Calculated properties

compound & system & functional & remark & formation energy of the initial state from the neutral dangling bond and gas-phase HCl [eV] & apparent activation energy relative to the separated neutral dangling bond and gas-phase HCl [eV] & E$_{FS}$ relative to neutral DB + HCl(g) [eV] & reaction energy referenced to isolated reactants, with the products fully separated [eV] \\
\hline
a Si dangling bond (backed by three Si) near the interface of SiO2 on Si0.75Ge0.25(001) strained to Si & 0.8 Å into the Si0.75Ge0.25 from interface 2, total charge 0, reaction: Si• + HCl → Si-Cl + H & HISS & one path at one site in one model; the released atom ends up bonded, not free; not checked against measurements & 1.26 & 1.82 & 0.41 & 1.14 \\